Q: What does r2SCAN+rVV10 give for K2YPaSe4 (space group P2/m)?
A: The ω_p is 0.69 eV, the √⟨v_F²⟩ is 1.14 ×10⁵ m/s, the λ × ρ_0 is 162 ×10⁻¹⁶ Ω m², the lowest plasma frequency ω_p is 0.59 eV, the highest plasma frequency ω_p in any direction is 0.76 eV and the ρλ along the most favorable axis is 128 ×10⁻¹⁶ Ω m².

Task: estimate the r²SCAN result for Zr4SnN2S (space group P-6m2).
Answer: electronic density of states at the Fermi level N(E_F) 0.50 per eV per atom

Q: What does r2SCAN+rVV10 give for C13H14O3S (space group P-1)?
A: The hole effective mass m_h* at 7° from [010] is 2.8 m_e and the hole band mass in a direction inclined at 8° to [100] is 17 m_e.

Q: What does r²SCAN give for Ga3La2Pt4Rh (space group P-4m2, no. 115)?
A: The optical dielectric constant (real part, 633 nm) is -4.3 and the imaginary part of the dielectric constant at a wavelength of 633 nm is 20.

Q: What does r²SCAN give for Ba6Au3O (space group Cmc21)?
A: The elastic stiffness constant C44 is 6.4 GPa, the elastic stiffness constant C55 is 6.8 GPa and the elastic stiffness constant C66 is 6.5 GPa.

Task: estimate the r²SCAN result for SrAuAl2 (space group Cmcm).
Answer: ε_2 at 0.5 eV excluding the intraband (Drude) term 66, ε_2 at 0.75 eV excluding the intraband (Drude) term 53, ε_2 at 1 eV excluding the intraband (Drude) term 38, ε_2 at 1.25 eV excluding the intraband (Drude) term 26, ε_2 at 1.5 eV excluding the intraband (Drude) term 19 and ε_2 at 2 eV excluding the intraband (Drude) term 13

Q: What does HSE give for BiCsNaRb (space group P-3m1, no. 164)?
A: The calculated direct band gap is 0.50 eV and the calculated band gap in the presence of spin-orbit coupling is 0.00 eV.

Task: estimate the r²SCAN result for BiCr2CsO8 (space group C2/m, no. 12).
Answer: magnitude of e²qQ/h at the Bi site 39.8 MHz, highest zero-field quadrupole resonance frequency of the Bi nuclei 6.60 MHz, V_zz at the Cr nucleus -1.08 ×10²¹ V/m², EFG asymmetry parameter η at the Cr site 1, magnitude of e²qQ/h at the Cr site 3.92 MHz and highest zero-field quadrupole resonance frequency of the Cr nuclei 2.26 MHz

Task: estimate the r²SCAN result for Nb4ZnInC2 (space group P-6m2).
Answer: E_form -0.48 eV/atom

Task: estimate the r2SCAN+U+rVV10 result for FMn5O9 (space group P1, no. 1).
Answer: spin splitting between the valence band edges 1.20 eV and fully spin-polarised energy range at the bottom of the conduction band 1.03 eV

Q: What does r²SCAN give for Bi3Pd8Te (space group Cm, no. 8)?
A: The calculated band gap in the presence of spin-orbit coupling is 0.00 eV.

Q: What does r²SCAN give for CaCl8Li2Zr (space group P-1, no. 2)?
A: The r²SCAN bandgap excluding SOC is 3.50 eV.